First-principles data

1. monoclinic hafnium dioxide, Al substituting for Hf adjacent to Nb substituting for Hf, charge +1, spin 1/2, about C1 symmetry, nucleus: Hf with 7 O at 2.03 to 2.28 Å, 2.28 Å from the atom with the most spin: DD-PBE0 on HSE06 geometries (remark: a lower, rearranged state exists) N↑ − N↓ in the atom's Voronoi cell -0.011 electrons